At the DFT-r2SCAN level, a Ga atom (neighbours O at 1.85, 1.86, 1.87 and 1.92 Å; nearest metal Zn at 2.81 Å; 4.06 Å from the defect) at an O vacancy with one H 4.3 Å away (charge 0; as H on metal; the missing O was bonded to 2 In and 2 Zn; the metals nearest to the vacant site are Zn at 1.9 Å, In at 2.1 Å, Zn at 2.2 Å, Zn at 2.6 Å and Zn at 3.2 Å) in amorphous In-Ga-Zn oxide (In:Ga:Zn = 1:1:2) (remark: a learned potential made the glass; it may ionize in a larger cell; this form is never the stable one in HSE06) shows a net s spin on the atom (in its PAW sphere) of 0.006 electrons, a net p spin on the atom (in its PAW sphere) of 0.005 electrons and a net d spin on the atom (in its PAW sphere) of 0.001 electrons.

At the HSE06 on r2SCAN geometries level, an O atom (neighbours In at 2.09 Å (which has 4 O), In at 2.10 Å (5 O), In at 2.14 Å (6 O); 2.94 Å from the defect) at an O vacancy with one H 3.3 Å away (charge 0; as H on metal; the missing O was bonded to 1 Ga and 3 Zn; the metals nearest to the vacant site are Ga at 1.7 Å, In at 1.9 Å, Zn at 2.2 Å, Ga at 3.3 Å and In at 3.8 Å) in a-InGaZnO (In:Ga:Zn = 3:2:1) (remark: a learned potential made the glass; this form is never the stable one in HSE06) shows a net s spin on the atom (in its PAW sphere) of 0.008 electrons and a net p spin on the atom (in its PAW sphere) of 0.061 electrons.

According to HSE06 on r2SCAN geometries, a Ga atom (neighbours O at 1.82, 1.83, 1.88 and 1.96 Å; nearest metal Zn at 2.86 Å; 4.6 Å from the defect) at an O vacancy (charge +1; the missing O was bonded to 3 Ga; nearest metals Ga at 1.5 Å, Ga at 1.7 Å, Ga at 3.0 Å, Ga at 3.2 Å and Ga at 3.6 Å) in amorphous GaZnO_x (Ga/Zn = 5/1) (remark: a learned potential made the glass; this form is never the stable one in HSE06) has a net s spin on the atom (in its PAW sphere) of 0.002 electrons, a net p spin on the atom (in its PAW sphere) of 0.004 electrons and a net d spin on the atom (in its PAW sphere) of 0.002 electrons.

At the LAK on r2SCAN geometries level, an O atom (neighbours Ga at 1.87 Å (which has 4 O), Ga at 1.88 Å (3 O), Ga at 1.91 Å (4 O); 3.26 Å from the defect) at an O vacancy holding one H (charge 0; as H on metal; the missing O was bonded to 1 Ga and 2 Zn; nearest metals Zn at 1.6 Å, Ga at 1.9 Å, Zn at 1.9 Å, Ga at 3.3 Å and Ga at 3.4 Å) in amorphous GaZnO_x (Ga/Zn = 1/1) (remark: a learned potential made the glass; this form is never the stable one in HSE06) shows a net s spin on the atom (in its PAW sphere) of 0.013 electrons and a net p spin on the atom (in its PAW sphere) of 0.063 electrons.

At the HSE06 on r2SCAN geometries level, an In atom (neighbours O at 2.03, 2.11 and 2.18 Å; H at 1.77 Å; nearest metal In at 3.06 Å; 1.77 Å from the defect) at an O vacancy with one H 2.5 Å away (charge 0; as H on metal; the missing O was bonded to 3 In; the metals nearest to the vacant site are In at 2.1 Å, In at 2.1 Å, In at 2.2 Å, Zn at 2.9 Å and Ga at 3.5 Å) in amorphous InGaZnO$_{4}$ quenched at 3 K/ps (remark: a learned potential made the glass; it may ionize in a larger cell; this form is never the stable one in HSE06) shows a net s spin on the atom (in its PAW sphere) of 0.017 electrons, a net p spin on the atom (in its PAW sphere) of 0.028 electrons and a net d spin on the atom (in its PAW sphere) of 0.011 electrons.

At the DFT-r2SCAN level, a Ga atom (neighbours O at 1.88, 1.88 and 1.91 Å; H at 2.15 Å; nearest metal Zn at 2.86 Å; 1.57 Å from the defect) with the most spin in its sphere at an O vacancy holding one H (charge 0; as H on metal; the missing O was bonded to 1 Ga and 2 Zn; nearest metals Ga at 1.6 Å, Zn at 1.9 Å, Zn at 1.9 Å, Zn at 2.9 Å and Ga at 3.2 Å) in amorphous Ga-Zn oxide (Ga:Zn = 1:5) (remark: a learned potential made the glass; it may ionize in a larger cell; this form is never the stable one in HSE06) shows a net s spin on the atom (in its PAW sphere) of 0.089 electrons, a net p spin on the atom (in its PAW sphere) of 0.074 electrons and a net d spin on the atom (in its PAW sphere) of 0.005 electrons.

According to HSE06 on r2SCAN geometries, an H atom (neighbours In at 1.79 Å (which has 4 O), In at 2.27 Å (5 O); nearest O at 2.29 and 2.72 Å) at an O vacancy holding one H (charge 0; as H on metal; the missing O was bonded to 4 In; nearest metals In at 2.0 Å, In at 2.3 Å, In at 2.4 Å, Ga at 3.4 Å and Ga at 3.6 Å) in amorphous In-Ga oxide (In:Ga = 1:2) (remark: a learned potential made the glass; it may ionize in a larger cell; this form is never the stable one in HSE06) has a net s spin on the atom (in its PAW sphere) of 0.005 electrons.

According to DFT-r2SCAN, an O atom (neighbours Zn at 1.91 Å (which has 4 O), Zn at 1.92 Å (4 O), Zn at 1.94 Å (3 O); 2.69 Å from the defect) at an O vacancy with one H 3.4 Å away (charge 0; as H on metal; the missing O was bonded to 1 In, 2 Ga and 1 Zn; the metals nearest to the vacant site are In at 1.8 Å, Zn at 2.0 Å, Ga at 2.5 Å, Ga at 3.2 Å and Ga at 3.3 Å) in a-InGaZnO (In:Ga:Zn = 1:2:1) (remark: a learned potential made the glass; this form is never the stable one in HSE06) has a net s spin on the atom (in its PAW sphere) of 0.006 electrons and a net p spin on the atom (in its PAW sphere) of 0.062 electrons.

According to LAK on r2SCAN geometries, an O atom (neighbours Zn at 1.89 Å (which has 4 O), In at 2.20 Å (3 O), In at 2.21 Å (6 O), In at 2.25 Å (6 O); 3.64 Å from the defect) at an O vacancy holding one H (charge 0; as H on metal; the missing O was bonded to 2 In and 1 Zn; nearest metals Zn at 1.9 Å, In at 1.9 Å, In at 2.9 Å, In at 2.9 Å and Ga at 3.2 Å) in a-InGaZnO (In:Ga:Zn = 4:2:3) (remark: a learned potential made the glass; this form is never the stable one in HSE06) has a net s spin on the atom (in its PAW sphere) of 0.006 electrons and a net p spin on the atom (in its PAW sphere) of 0.080 electrons.

At the LAK on r2SCAN geometries level, an O atom (neighbours In at 2.06 Å (which has 4 O), In at 2.18 Å (5 O), In at 2.20 Å (6 O); 3.26 Å from the defect) at an O vacancy holding one H (charge 0; as H on metal; the missing O was bonded to 2 In and 2 Ga; nearest metals Ga at 2.0 Å, Ga at 2.0 Å, In at 2.5 Å, In at 2.5 Å and In at 3.5 Å) in a-InGaZnO (In:Ga:Zn = 2:3:1) (remark: a learned potential made the glass; this form is never the stable one in HSE06) shows a net s spin on the atom (in its PAW sphere) of 0.005 electrons and a net p spin on the atom (in its PAW sphere) of 0.049 electrons.

According to LAK on r2SCAN geometries, a Ga atom (neighbours O at 1.82, 1.83, 1.85 and 1.85 Å; nearest metal Ga at 2.96 Å; 2.15 Å from the defect) at an O vacancy with one H 3.4 Å away (charge 0; as H on metal; the missing O was bonded to 3 Ga; the metals nearest to the vacant site are Ga at 2.2 Å, Ga at 2.4 Å, Ga at 2.6 Å, Ga at 3.1 Å and Ga at 3.3 Å) in non-crystalline Ga$_{2}$O$_{3}$ (remark: a learned potential made the glass; this form is never the stable one in HSE06) has a net s spin on the atom (in its PAW sphere) of -0.001 electrons, a net p spin on the atom (in its PAW sphere) of -0.002 electrons and a net d spin on the atom (in its PAW sphere) of 0.000 electrons.

At the LAK on r2SCAN geometries level, a Ga atom (neighbours O at 1.80, 1.84, 1.87 and 1.92 Å; nearest metal Zn at 2.91 Å; 5.99 Å from the defect) at an O vacancy holding one H (charge 0; as H on metal; the missing O was bonded to 2 In and 2 Zn; nearest metals Zn at 1.8 Å, In at 2.1 Å, Zn at 2.5 Å, In at 2.5 Å and Zn at 3.7 Å) in a-InGaZnO (In:Ga:Zn = 3:1:1) (remark: a learned potential made the glass; it may ionize in a larger cell; this form is never the stable one in HSE06) shows a net s spin on the atom (in its PAW sphere) of 0.007 electrons, a net p spin on the atom (in its PAW sphere) of 0.005 electrons and a net d spin on the atom (in its PAW sphere) of 0.001 electrons.

According to HSE06 on r2SCAN geometries, an H atom (neighbours Zn at 1.63 Å (which has 3 O), Zn at 1.75 Å (3 O); nearest O at 2.62 and 2.75 Å) at an O vacancy holding one H (charge 0; as H on metal; the missing O was bonded to 1 In and 3 Zn; nearest metals Zn at 2.0 Å, Zn at 2.3 Å, Zn at 2.3 Å, In at 2.4 Å and Zn at 2.7 Å) in amorphous In-Zn oxide (In:Zn = 1:2) (remark: a learned potential made the glass; it may ionize in a larger cell; this form is never the stable one in HSE06) has a net s spin on the atom (in its PAW sphere) of 0.006 electrons.

According to LAK on r2SCAN geometries, a Ga atom (neighbours O at 1.91, 1.93, 1.94 and 2.08 Å; H at 1.68 Å; nearest metal In at 2.96 Å; 1.58 Å from the defect) at an O vacancy holding one H (charge 0; as H on metal; the missing O was bonded to 2 In and 1 Ga; nearest metals Ga at 1.6 Å, In at 1.7 Å, Ga at 3.3 Å, In at 3.4 Å and Zn at 3.5 Å) in a-InGaZnO (In:Ga:Zn = 2:1:2) (remark: a learned potential made the glass; it may ionize in a larger cell; this form is never the stable one in HSE06) has a net s spin on the atom (in its PAW sphere) of -0.007 electrons, a net p spin on the atom (in its PAW sphere) of -0.001 electrons and a net d spin on the atom (in its PAW sphere) of 0.011 electrons.

At the HSE06 on r2SCAN geometries level, an H atom (neighbours Ga at 1.57 Å (which has 4 O); nearest O at 2.48 and 2.48 Å) at an O vacancy with one H 2.3 Å away (charge 0; as H on metal; the missing O was bonded to 1 In and 2 Ga; the metals nearest to the vacant site are Ga at 1.7 Å, Ga at 2.0 Å, In at 2.2 Å, Zn at 3.1 Å and Ga at 3.2 Å) in a-InGaZnO (In:Ga:Zn = 1:4:1) (remark: a learned potential made the glass; this form is never the stable one in HSE06) shows a net s spin on the atom (in its PAW sphere) of 0.030 electrons.

At the LAK on r2SCAN geometries level, a Zn atom (neighbours O at 1.95, 1.96 and 1.99 Å; nearest metal Zn at 2.86 Å; 1.96 Å from the defect) at an O vacancy with one H 2.1 Å away (charge 0; as H on metal; the missing O was bonded to 4 Zn; the metals nearest to the vacant site are Zn at 1.9 Å, Zn at 2.0 Å, Zn at 2.1 Å, Zn at 2.4 Å and Zn at 2.7 Å) in amorphous InZnO_x (In/Zn = 1/5) (remark: a learned potential made the glass; it may ionize in a larger cell; this form is never the stable one in HSE06) shows a net s spin on the atom (in its PAW sphere) of 0.036 electrons, a net p spin on the atom (in its PAW sphere) of 0.035 electrons and a net d spin on the atom (in its PAW sphere) of 0.006 electrons.

According to LAK on r2SCAN geometries, a Zn atom (neighbours O at 1.90, 2.00, 2.02 and 2.09 Å; nearest metal Zn at 2.80 Å; 4.15 Å from the defect) at an O vacancy holding two H (charge +1; as H2; the missing O was bonded to 2 Ga and 2 Zn; nearest metals Ga at 2.2 Å, Ga at 2.3 Å, Zn at 2.3 Å, Zn at 2.4 Å and Zn at 3.4 Å) in amorphous GaZnO_x (Ga/Zn = 2/1) (remark: a learned potential made the glass; this form is never the stable one in HSE06) has a net s spin on the atom (in its PAW sphere) of 0.002 electrons, a net p spin on the atom (in its PAW sphere) of 0.001 electrons and a net d spin on the atom (in its PAW sphere) of 0.001 electrons.

According to DFT-r2SCAN, an In atom (neighbours O at 2.04, 2.09, 2.10, 2.15 and 2.15 Å; nearest metal In at 3.08 Å; 2.69 Å from the defect) at an O vacancy with one H 2.3 Å away (charge 0; as H on metal; the missing O was bonded to 3 In and 1 Zn; the metals nearest to the vacant site are In at 1.9 Å, In at 2.0 Å, In at 2.7 Å, Zn at 2.7 Å and In at 3.4 Å) in a-InGaZnO (In:Ga:Zn = 5:1:3) (remark: a learned potential made the glass; the structure isn't a minimum in HSE06; this form is never the stable one in HSE06) has a net s spin on the atom (in its PAW sphere) of -0.001 electrons, a net p spin on the atom (in its PAW sphere) of -0.001 electrons and a net d spin on the atom (in its PAW sphere) of 0.001 electrons.

According to DFT-r2SCAN, an In atom (neighbours O at 2.07, 2.09, 2.12, 2.13 and 2.16 Å; nearest metal In at 3.16 Å; 5.01 Å from the defect) at an O vacancy holding one H (charge 0; as H on metal; the missing O was bonded to 2 Ga and 1 Zn; nearest metals Ga at 2.0 Å, Zn at 2.0 Å, Ga at 2.1 Å, Ga at 3.4 Å and Zn at 3.9 Å) in amorphous In-Ga-Zn oxide (In:Ga:Zn = 1:3:2) (remark: a learned potential made the glass; this form is never the stable one in HSE06) has a net s spin on the atom (in its PAW sphere) of 0.006 electrons, a net p spin on the atom (in its PAW sphere) of 0.004 electrons and a net d spin on the atom (in its PAW sphere) of 0.001 electrons.

At the LAK on r2SCAN geometries level, a Ga atom (neighbours O at 1.86, 1.87, 1.93, 1.95 and 2.17 Å; nearest metal Ga at 2.86 Å; 4.17 Å from the defect) at an O vacancy with one H 2.1 Å away (charge 0; as H on metal; the missing O was bonded to 3 Ga; the metals nearest to the vacant site are Ga at 1.7 Å, Ga at 2.2 Å, Ga at 2.4 Å, Ga at 3.2 Å and Ga at 3.4 Å) in amorphous InGaO_x (In/Ga = 1/5) (remark: a learned potential made the glass; this form is never the stable one in HSE06) shows a net s spin on the atom (in its PAW sphere) of 0.002 electrons, a net p spin on the atom (in its PAW sphere) of 0.001 electrons and a net d spin on the atom (in its PAW sphere) of 0.001 electrons.

According to LAK on r2SCAN geometries, a Zn atom (neighbours O at 1.89, 1.95, 1.97 and 2.00 Å; nearest metal Ga at 3.10 Å; 3.9 Å from the defect) at an O vacancy holding one H (charge 0; as H on metal; the missing O was bonded to 4 Zn; nearest metals Zn at 1.8 Å, Zn at 2.2 Å, Zn at 2.8 Å, Zn at 2.9 Å and In at 3.4 Å) in amorphous In-Ga-Zn oxide (In:Ga:Zn = 1:3:6) (remark: a learned potential made the glass; it may ionize in a larger cell; this form is never the stable one in HSE06) has a net s spin on the atom (in its PAW sphere) of 0.003 electrons, a net p spin on the atom (in its PAW sphere) of 0.003 electrons and a net d spin on the atom (in its PAW sphere) of 0.001 electrons.

According to LAK on r2SCAN geometries, an O atom (neighbours In at 2.11 Å (which has 5 O), In at 2.11 Å (4 O), In at 2.13 Å (6 O), Zn at 2.23 Å (3 O); 2.64 Å from the defect) at an O vacancy with one H 2.9 Å away (charge 0; as H on metal; the missing O was bonded to 3 In and 1 Zn; the metals nearest to the vacant site are In at 2.1 Å, In at 2.2 Å, Zn at 2.3 Å, In at 2.3 Å and In at 3.6 Å) in a-InGaZnO (In:Ga:Zn = 4:1:1) (remark: a learned potential made the glass; it may ionize in a larger cell; this form is never the stable one in HSE06) has a net s spin on the atom (in its PAW sphere) of 0.009 electrons and a net p spin on the atom (in its PAW sphere) of 0.041 electrons.

According to DFT-r2SCAN, a Zn atom (neighbours O at 1.90, 1.95, 2.02 and 2.41 Å; nearest metal Zn at 2.74 Å; 3.15 Å from the defect) at an O vacancy with one H 2.2 Å away (charge 0; as H on metal; the missing O was bonded to 4 Zn; the metals nearest to the vacant site are Zn at 1.5 Å, Zn at 2.3 Å, Zn at 2.9 Å, Zn at 3.1 Å and Zn at 3.2 Å) in a-InGaZnO (In:Ga:Zn = 1:1:4) (remark: a learned potential made the glass; it may ionize in a larger cell; this form is never the stable one in HSE06) has a net s spin on the atom (in its PAW sphere) of 0.007 electrons, a net p spin on the atom (in its PAW sphere) of 0.006 electrons and a net d spin on the atom (in its PAW sphere) of 0.013 electrons.

At the HSE06 on r2SCAN geometries level, an H atom (neighbours Zn at 1.64 Å (which has 3 O), In at 1.91 Å (4 O); nearest O at 2.90 and 2.96 Å) at an O vacancy holding one H (charge 0; as H on metal; the missing O was bonded to 1 In and 2 Zn; nearest metals Zn at 1.6 Å, In at 2.1 Å, Zn at 2.3 Å, In at 2.9 Å and Zn at 3.4 Å) in amorphous InZnO_x (In/Zn = 1/1) (remark: a learned potential made the glass; this form is never the stable one in HSE06) shows a net s spin on the atom (in its PAW sphere) of 0.010 electrons.